LiZn2GaS4 [I-42m] / GGA-PBEsol (remark: without LO-TO splitting) / ω_max(Γ): 406 cm⁻¹
CdHg2ZnTe4 [I-4] / MACE-MPA-0 (machine-learned potential) (remark: without LO-TO splitting) / ω_max(Γ): 154 cm⁻¹
SrPdF6 [Fm-3m], +1% biaxial strain in the (001) plane / PET-MAD-S 1.6 (machine-learned potential) (remark: without LO-TO splitting) / ω_max(Γ): 594 cm⁻¹
CdSiN2 [I-42d], at 8 GPa / GGA-PBEsol (remark: without LO-TO splitting) / ω_max(Γ): 939 cm⁻¹
BaAu2SiTe3Se [P1], -0.8% [100] uniaxial strain / GGA-PBEsol (remark: without LO-TO splitting) / ω_max(Γ): 376 cm⁻¹
Cd2Zn3Se3Te2 [R3m], +1% biaxial strain in the (11-20) plane, other dimensions held / GGA-PBEsol (remark: without LO-TO splitting) / ω_max(Γ): 221 cm⁻¹
NbSn2PtSe8 [P2/m] / r2SCAN+D3(BJ) (remark: without LO-TO splitting) / ω_max(Γ): 230 cm⁻¹
Al6P5As [P3m1], at 1 GPa / GGA-PBEsol (remark: without LO-TO splitting) / ω_max(Γ): 478 cm⁻¹